Computed values

crystal & space group & case & theory & remark & result \\
\hline
MgHg2Se2Te & Cm & - & r2SCAN meta-GGA & - & softest optical mode frequency at q = 0 (negative if unstable) 21.97 cm⁻¹; average lattice thermal conductivity at 300 K 0.814 W/m·K; mean κ$_{lat}$ of the monoisotopic crystal at T = 300 K 0.818 W/m·K \\
SnCuZr & P6$_{3}$mc & +1.5% biaxial strain in the (0001) plane & HSE06 hybrid DFT & - & softest optical mode frequency at q = 0 (negative if unstable) 81.18 cm⁻¹ \\
AlPd$_{3}$ & Pm-3m & on the lattice of Pd3In & DFT (PBEsol) & - & softest optical mode frequency at q = 0 (negative if unstable) 99.05 cm⁻¹ \\
PbHf$_{2}$ & Cmcm & on the lattice of Ti2Pb & r2SCAN meta-GGA & - & softest optical mode frequency at q = 0 (negative if unstable) 77.42 cm⁻¹ \\
Hf$_{2}$BiNaO$_{6}$ & Imm2 & -1% uniaxial strain along [001] & MACE-MPA-0 (machine-learned potential) & - & softest optical mode frequency at q = 0 (negative if unstable) -27.95 cm⁻¹ \\
Au4In3GaO8 & P-3m1 & - & PET-MAD-S 1.6 (machine-learned potential) & - & softest optical mode frequency at q = 0 (negative if unstable) 17.53 cm⁻¹ \\
Sc$_{4}$PSe$_{3}$ & Pm-3m & -2% biaxial strain in the (111) plane & HSE03 & - & softest optical mode frequency at q = 0 (negative if unstable) 78.96 cm⁻¹ \\
AsSb$_{3}$Se$_{2}$Te$_{4}$ & R3m & - & r²SCAN+D3(BJ) & - & softest optical mode frequency at q = 0 (negative if unstable) 15.23 cm⁻¹ \\
NaBrF$_{2}$ & P6$_{3}$/mmc & -1.5% uniaxial strain along [0001] & r2SCAN meta-GGA & - & softest optical mode frequency at q = 0 (negative if unstable) -45.55 cm⁻¹; mean clamped-ion dielectric constant 2.366; static refractive index n(0) averaged over directions 1.538; birefringence (n$_{e}$ − n$_{o}$) 0.266 \\
CaNaCs$_{2}$F$_{6}$ & Fm-3m & at 6 GPa & r2SCAN meta-GGA & - & softest optical mode frequency at q = 0 (negative if unstable) 74.65 cm⁻¹ \\
BaSi$_{6}$N$_{8}$O & Imm2 & -1.2% biaxial strain in the (001) plane & r2SCAN meta-GGA & - & softest optical mode frequency at q = 0 (negative if unstable) 78.28 cm⁻¹; mean clamped-ion dielectric constant 3.972; static refractive index n(0) averaged over directions 1.993 \\
PdAuNb & Cmme & - & r2SCAN meta-GGA & - & softest optical mode frequency at q = 0 (negative if unstable) 51.03 cm⁻¹ \\
BiAgSrBa & F-43m & - & DFT (PBEsol) & - & softest optical mode frequency at q = 0 (negative if unstable) 52.61 cm⁻¹ \\
PbB$_{2}$SnO$_{6}$ & R-3 & - & DFT (PBEsol) & - & softest optical mode frequency at q = 0 (negative if unstable) 83.39 cm⁻¹; mean clamped-ion dielectric constant 4.043; static refractive index n(0) averaged over directions 2.011; birefringence (n$_{e}$ − n$_{o}$) -0.106 \\
GaZn$_{2}$Ir$_{6}$Hf$_{3}$ & Immm & - & DFT (PBEsol) & - & softest optical mode frequency at q = 0 (negative if unstable) 85.73 cm⁻¹ \\
Cd$_{2}$BeO$_{3}$ & Imm2 & -2.4% biaxial strain in the (001) plane & MACE-MPA-0+D3(BJ) (machine-learned potential) & - & softest optical mode frequency at q = 0 (negative if unstable) 59.41 cm⁻¹ \\
SnPb$_{2}$GeAs$_{4}$ & I-4 & - & DFT (PBEsol) & doubtful: it relaxed to a cell whose proportions differ from the given one's by over 8% & softest optical mode frequency at q = 0 (negative if unstable) 24.87 cm⁻¹ \\
AuY$_{2}$LiO$_{2}$Te$_{2}$ & P-4m2 & - & DFT (PBEsol) & - & softest optical mode frequency at q = 0 (negative if unstable) 39.50 cm⁻¹ \\
TiBaP$_{2}$O$_{8}$ & P-3m1 & - & DFT (PBEsol) & - & softest optical mode frequency at q = 0 (negative if unstable) -79.42 cm⁻¹; mean clamped-ion dielectric constant 3.718; static refractive index n(0) averaged over directions 1.928; birefringence (n$_{e}$ − n$_{o}$) -0.082 \\
Zn$_{2}$IrMg & P4/mmm & - & DFT (PBEsol) & - & softest optical mode frequency at q = 0 (negative if unstable) 130.8 cm⁻¹ \\
Ga2Al3P3As2 & R3m & -0.5% biaxial strain in the (0001) plane & DFT (PBEsol) & - & softest optical mode frequency at q = 0 (negative if unstable) 48.92 cm⁻¹; mean clamped-ion dielectric constant 9.865; static refractive index n(0) averaged over directions 3.141 \\
AlIr$_{2}$Sr$_{2}$Si & P4mm & -1.5% biaxial strain in the (001) plane & HSE06 hybrid DFT & - & softest optical mode frequency at q = 0 (negative if unstable) 101.8 cm⁻¹ \\
IrZrGe & P-6m2 & - & MACE-MPA-0 (machine-learned potential) & - & softest optical mode frequency at q = 0 (negative if unstable) 81.54 cm⁻¹ \\
InCu$_{2}$Rh & I-4m2 & - & DFT (PBEsol) & - & softest optical mode frequency at q = 0 (negative if unstable) 142.3 cm⁻¹; ρ$_{ph}$(300 K) in the ab plane 9.865 μΩ-cm; c-axis ρ$_{e}$-ph at 300 K 4.992 μΩ-cm; λ$_{e}$-ph 0.232; electron MFP at 300 K 14.44 nm \\